Simulation summary

| compound | theory | remark | result |
|---|---|---|---|
| gas-phase ligand exchange Mo(N(CH3)2)4 + AlCl3 → Mo(N(CH3)2)3Cl + Al(N(CH3)2)Cl2 | ωB97M-V//ωB97X-D3(BJ) | not checked against measurements | reaction enthalpy at 298 K -14.8 kJ/mol; Gibbs energy of reaction at 100 °C and 1 bar -23.9 kJ/mol; Gibbs energy of reaction at 200 °C and 1 bar -26.3 kJ/mol; Gibbs energy of reaction at 300 °C and 1 bar -28.7 kJ/mol; Gibbs energy of reaction at 400 °C and 1 bar -31.2 kJ/mol |
| exchange reaction RhCl(PF3)2(g) + SiH(CH3)3(g) → RhH(PF3)2(g) + SiCl(CH3)3(g) | CCSD(T)//ωB97X-D3(BJ) | not checked against measurements | reaction enthalpy at 298 K -12.1 kJ/mol |
| gas-phase protolysis MgCp2 + N2H4 → Mg(NH2NH)Cp + CpH | PBE0-D3(BJ)//ωB97X-D3(BJ) | - | reaction enthalpy at 298 K 87.5 kJ/mol |
| homogeneous gas-phase protolytic reaction between SiI2(CH3)2 and HI producing SiI3CH3 and CH4 | CCSD(T)//ωB97X-D3(BJ) | - | reaction enthalpy at 298 K -68.6 kJ/mol |